Computed values

We ran PBEsol on OSTa [Cmmm] and found that its average DOS within approximately ±0.2 eV of the Fermi level is 0.484 states/eV per atom.